A Hf atom (in C7H11HfN; bonded to N and 5 C, and to 2 O of the surface) of the adsorbed product of the step O-H* + O-Hf(C5H5)(NMe2)2* → (O)2Hf(C5H5)(NMe2)* + HNMe2 (earlier: HfCp(NMe2)3 binds at O-H and loses NMe2 as HNMe2) on hydroxylated h-La2O3(0001) with 10.0 OH nm⁻² (coverage 0.83 per nm²) was studied in r2SCAN ΔSCF on r2SCAN+rVV10 geometries (remark: not checked against measurements; one of several forms of this termination; the surface is metastable, as it has a lower form; the product may have lower forms; a little less sure, as it converged slowly; less sure for a transition metal in a compound), where its core-level Hf 4f7/2 binding-energy shift (relative to Hf bonded to 3 N and 5 C in gaseous HfCp(NMe2)3) equals -1.21 eV and its final-state (screening) part of the Hf 4f7/2 shift (relative to Hf bonded to 3 N and 5 C in gaseous HfCp(NMe2)3) equals -0.69 eV.
Al(CH3)3 adsorbed on the Ru(0001) surface precovered with 5.9 × 10^14 Cl atoms/cm² (1.02 nm² cell) was studied in r2SCAN+rVV10//rev-vdW-DF2 (remark: the same calculation in rev-vdW-DF2 missed its lab check on clean surfaces), where its adsorption energy (negative if bound) equals -1.48 eV.
Within DFT-PBEsol, the band of the bend of CH bonded to two C and Hf (the 3rd highest in wavenumber of 4 such; 6 modes per cell) at the reacting site after the step O-H* + Hf(MeCp)2Me(OMe) → O-Hf(MeCp)2Me* + MeOH on α-cristobalite SiO2(101) surface with 4.9 single silanol groups per nm² (1.6 nm² cell) (remark: not checked against measurements; the product may have lower forms; rough, from few k-points) is found to have an infrared intensity (per cell, summed over both in-plane directions) of 73 km/mol.
The reaction Ba(Me2amd)2* → Ba vacancy + Ba(Me2amd)2(g) (Me2amd = N,N'-dimethylacetamidinate) at a top Ba atom (originally bonded to 7 F) on BaF2(111) (1.48 nm² cell) was studied in HSE06-D3(BJ)//r2SCAN+rVV10 (remark: not checked against measurements), where its desorption energy of the etch product equals 4.97 eV.
Within PBEsol on r2SCAN+rVV10 geometries, Ruddlesden-Popper Ba4Zr3O10 ((001) film at 0% biaxial strain, space group I4/mmm, the ideal Ruddlesden-Popper cell's axes a ≤ b) (remark: not checked against measurements) is found to have a mean Born effective charge of Ba along a of 2.65 e, a mean Born effective charge of Ba along b of 2.65 e, a mean Born effective charge of Ba along c of 2.88 e, a mean Born effective charge of Zr along a of 6.02 e, a mean Born effective charge of Zr along b of 6.02 e and a mean Born effective charge of Zr along c of 5.70 e.
Within r2SCAN+rVV10, Br-substituted H/4H-SiC(000-1) (one H atop each outermost C, 3.1 H per nm² replaced) (0.98 nm² cell) (remark: on the hexagonally stacked one of this polytype's two terraces) is found to have a mean Bader charge before the modification (surface C bonded to 1 Br of the added atoms) of -2.19 e, a mean Bader charge after the modification (surface C bonded to 1 Br of the added atoms) of -2.07 e, a mean length of the intact back bonds to Si before the modification (surface C bonded to 1 Br of the added atoms) of 1.873 Å and a mean length of the intact back bonds to Si after the modification (surface C bonded to 1 Br of the added atoms) of 1.883 Å.
the conversion of adsorbed cyclo[CH(SiI2)CHCHCHCH] into adsorbed Cp (cyclopentadienyl) and adsorbed SiI2 on Si-terminated ZrSi2(021) (axes c < a < b) was studied in harmonic transition-state theory on RPBE//rev-vdW-DF2 (remark: the barrier may be far too high, as the top wasn't joined to the reactant; no saddle, as the path falls straight to the products), where its log10 of the forward rate constant in s⁻¹ (200 °C) equals 12.7, its log10 of the forward rate constant in s⁻¹ (300 °C) equals 12.9, its log10 of the forward rate constant in s⁻¹ (400 °C) equals 13.1 and its log10 of the backward rate constant in s⁻¹ (300 °C, per site at unit coverages) equals 4.6.
Within RPBE//rev-vdW-DF2, the reaction Si3H8* → SiH3SiHSiH3* + H* on Ni-terminated δ-Ni2Si(100) (axes b < a < c) precovered with 5.7 CO per nm² (1.05 nm² cell) (remark: the layer rearranges into a higher form than its reference, and a lower one may exist; an adsorbate has partly split) is found to have a reverse activation barrier from the separately adsorbed products of 0.58 eV.